[r2SCAN+rVV10//rev-vdW-DF2] SiBrI* dissociation to SiI* + Br* over Si-terminated TiSi(210) (lattice constants b < c < a) (remark: the same calculation in rev-vdW-DF2 missed its lab check): forward activation barrier from the adsorbed reactant = 0.19 eV
[r2SCAN+rVV10] a-Ta2O5 with a surface OH coverage of 4.7 per nm², inhibitor layer of acetic acid (bound by AcOH + OH* → C2H3O2* + H2O), A = 1.27 nm², θ = 0.8 molecules nm⁻² (remark: one patch of a glass that a learned potential made; the slab has a lower form): fractional coverage based on van der Waals radii = 0.16, largest pinhole diameter = 10.2 angstrom, mean thickness of the molecular layer, from the surface to each molecule's top atom = 0.7 angstrom
[rev-vdW-DF2] CF2C(O)CHC(CF3)O on Al-terminated θ-CuAl2(001): net QTAIM charge on the adsorbate = -3.34 e, ΔΦ (after minus before adsorption) at one adsorbate per 1.83 nm² = 0.51 eV, upper end of the adsorbate's harmonic vibrational spectrum = 3017 cm^-1
[binary-encounter-Bethe (BEB) theory on Hartree-Fock orbitals with an ωB97M-V threshold] gaseous CoI2, name: cobalt diiodide (remark: not checked against measurements; Hartree-Fock's electronic state may differ from DFT's): maximum total electron ionization cross section σ_max = 13.1 Å², electron energy E_max at peak ionization cross section = 56 eV
[LAK + Boltzmann transport with a constant mean free path] HfRuGe [P-62m, no. 189], r2SCAN lattice parameters and atomic positions (remark: the same calculation in r2SCAN missed its lab check; a component's sign depends on the scattering that is assumed; so anisotropic that a polycrystal's value can lie far from the mean): ordinary Hall coefficient R0 at 295 K in a weak field parallel to a (negative for electron-like carriers) = -2.81 ×10⁻¹⁰ m³/C, weak-field ordinary Hall constant at 295 K for a c-axis field (positive if hole-like) = -20.6 ×10⁻¹⁰ m³/C, orientation-averaged normal Hall coefficient at 295 K (low field, negative for n-type conduction) = -8.74 ×10⁻¹⁰ m³/C
[PBE0-D3(BJ)//ωB97X-D3(BJ)] gaseous SiH2(NH2), name: amidodihydridosilicon (remark: not checked against measurements): vertical ionisation energy (VIE) = 7.67 eV, IP_ad = 6.79 eV, EA_v = 0.14 eV, adiabatic electron affinity Eea = 0.86 eV, negative-ion vertical detachment energy = 1.58 eV
[r2SCAN+rVV10] N2H4 on O-terminated TiN(111), with 1 ML O in the next-layer N sites and 1/3 of the O atoms capped by H, adsorbed as the whole molecule, 1.08 per square nanometre (remark: an idealized termination; at best metastable, as a reacted form is lower in r2SCAN+rVV10): shortest O-H···N hydrogen bond length, from surface H to acceptor N = 1.46 angstrom, largest change in N-H bond length on adsorption = 0.010 angstrom, largest N-N bond length change upon adsorption = 0.003 angstrom
[r2SCAN+rVV10] AlN (wurtzite), B content 2.08% of cation sites, zero stress, one Al47BN48 SQS supercell, coherent switching path through the planar layered-hexagonal structure: c-axis spontaneous polarization, half the polarization change on switching = 136.0 μC cm⁻², mean anion travel with respect to the cation sublattice = 1.174 angstrom, anion effective charge Z_eff averaged over its displacement = -2.97 e
[harmonic transition-state theory on r2SCAN+rVV10//rev-vdW-DF2] MoO2Cl* dissociation to MoO2* and Cl* on the Mo/N termination of β-Mo2N(001) (remark: the same calculation in rev-vdW-DF2 missed its lab check on barriers; may include the slab's own magnetism): base-10 logarithm of the forward reaction rate constant in s⁻¹ at 200 °C = 9.4, base-10 logarithm of the forward reaction rate constant in s⁻¹ at 300 °C = 10.0, base-10 logarithm of the forward reaction rate constant in s⁻¹ at 400 °C = 10.5, log10(k_rev/s⁻¹) at 300 °C, per site at unit coverages = 6.2
[scalar-relativistic MP2] H + Rh system (two neutral atoms in free space), zero of energy at infinitely separated atoms, lowest electronic state obtained (remark: not checked against measurements): energy relative to the separated atoms at R = 1.2 Å = -1.530 eV, energy relative to the separated atoms at R = 1.3 Å = -2.401 eV
[r2SCAN-D4//ωB97X-D3(BJ)] gas-phase ion-pair dissociation e⁻ + ScH2(OH) → ScH(OH)⁺ + H⁻ + e⁻ (remark: not checked against measurements): thermodynamic threshold energy at 0 K = 8.53 eV
[PBEsol ΔSCF on r2SCAN+rVV10 geometries] (111) surface of platinum with 25% of its fcc hollows occupied by oxygen in a 2×2 superstructure, surface Pt atom (bonded to 12 Pt; 3.5 Å below the surface's top heavy atom; one of 16 alike): Pt 4f7/2 BE (vs. EF, one-point calibration to experiment) = 71.00 eV, Pt 4f7/2 chemical shift referenced to the substrate's own Pt 4f7/2 line = -0.06 eV
[DFT-r2SCAN] CoSi2 [Fm-3m, no. 225], fluorite structure, [100] tension at a constant hydrostatic pressure of 8 GPa, other stress components relaxed, stress and strain relative to the hydrostatic state (remark: run without spin, though a magnetic state lies lower at the highest stress; past the first instability in r2SCAN): σ_true (tension, ε = 45%) = 47.3 GPa, σ_true (tension, ε = 47.5%) = 48.4 GPa, σ_true (tension, ε = 50%) = 49.4 GPa, σ_true (tension, ε = 52.5%) = 50.2 GPa, σ_true (tension, ε = 55%) = 50.7 GPa, σ_true (tension, ε = 57.5%) = 51.1 GPa
[r2SCAN+rVV10 on rescaled rev-vdW-DF2 geometries] substitutional Pt on one Si site 4.4 Å below the Si-terminated C54-TiSi2(111) surface, c > b > a cell setting (remark: the same calculation in rev-vdW-DF2 missed its lab check on pure metals; the clean surface is partly reconstructed): Pt-for-Si substitution energy vs. solid platinum and silicon = 0.28 eV
[DFT-HSE06] A-La2O3, interstitial Li atom (Li_i) (remark: a lower state may be missing; the carriers may be the host's own; a further charge may be stable; this method missed its lab check): highest stable defect charge state = 1 e, lowest thermodynamically stable charge state = 0.00 e
[DD-RSH-CAM] CuAu-ordered Ga0.5Al0.5As [P-4m2, no. 115], substitutional Ge on the Al site (Ge_Al), alloy with an ordered atomic arrangement (remark: a lower state may be missing; a charge may not be stable; this method missed its lab check): E(+/0) - E_VBM = 1.82 eV, E_CBM - E(+/0) = 0.21 eV, E(0/-) - E_VBM = 1.98 eV, E_CBM - E(0/-) = 0.05 eV
[PBEsol on r2SCAN geometries] WC [P-6m2, no. 187], interstitial Co atom (Co_i) (remark: not checked against measurements): heat of solution of Co from bulk cobalt = 5.51 eV
[RPBE + transition-state theory with r2SCAN vibrations] adsorbed Ru atom on Si-terminated RuSi(210) (CsCl type), bulk-truncated surface, most stable termination (remark: the same calculation in r2SCAN missed its lab check on pure metals' adatoms; uses lower magnetic states in which it wasn't relaxed; this ideal face wouldn't be stable in equilibrium): log10 of the defect diffusivity along [001] in cm²/s at 300 °C = -12.6, common logarithm of the surface mass-transport product δD (cm³/s) for diffusion along [001] in stoichiometric material at 100 °C = -37.5, common logarithm of the surface mass-transport product δD (cm³/s) for diffusion along [001] in stoichiometric material at 300 °C = -27.7, common logarithm of the surface mass-transport product δD (cm³/s) for diffusion along [001] in stoichiometric material at 400 °C = -24.9
[ωB97M-V/SMD//B3LYP-D4] second transition state in the aqueous cleavage of the Si-O bond of Si(CH2SiH3)(OH)2-OSiH3 (a cluster model of a low-k film or a silane's monolayer) by OH⁻, 3 further explicit waters, etchant at 1 mol/L, associative path; at this point: Si-O breaks: Si-O Wiberg bond order (bond to the leaving group) = 0.23, IAO partial charge of the central Si = 1.78 e, q_IAO(leaving O) = -1.06 e
[B3LYP-D4/C-PCM] the third intermediate in the aqueous cleavage of the Si-N bond of Si(NHSiH3)(NH2)2-NH2 (a cluster model of silicon nitride) by HF with H3O⁺, 3 further explicit waters, etchant at 1 mol/L, its parts already together, associative path; at this point: adduct: silicon–nitrogen separation along the bond to the leaving group = 1.862 angstrom, Si–O distance to the incoming group = 1.639 angstrom, ∠(new ligand–central atom–leaving group) = 117 °
[scalar-relativistic CCSD(T)] an isolated pair of neutral B and O atoms, lowest electronic state found, relative to the separate atoms (remark: not checked against measurements): energy relative to the separated atoms at R = 0.6 Å = 68.01 eV, energy relative to the separated atoms at R = 0.7 Å = 31.14 eV, energy relative to the separated atoms at R = 0.8 Å = 10.83 eV, energy relative to the separated atoms at R = 0.9 Å = 0.060 eV, energy relative to the separated atoms at R = 1 Å = -5.290 eV
[ωB97X-D3(BJ)] gaseous InCl(NEt2)⁻, singlet, anion of: chloro(diethylamido)indium: zero-point vibrational energy = 3.762 eV
[r2SCAN + a Boltzmann size-effect model] D023 Al3Zr, upper face (101), I along [010], single grain, diffuse surfaces (p = 0), ZrAl3-type (D0_23) (remark: not checked against measurements; its bulk resistivity comes from a calculation that missed its lab check): film resistivity ρ at t = 5 nm, T = 295 K = 23.3 μΩ cm, film resistivity ρ at t = 10 nm, T = 295 K = 16.4 μΩ cm, film resistivity ρ at t = 20 nm, T = 295 K = 12.5 μΩ cm
[rev-vdW-DF2] the reaction Ta(HF)(NH)F2* → Ta(NH)F2* + HF* on N-terminated ε-TaN(10-11) (remark: this method missed its lab check; freeing the products takes more than this barrier; a reactant or product has no intact minimum): forward activation barrier from the adsorbed reactant = 0.15 eV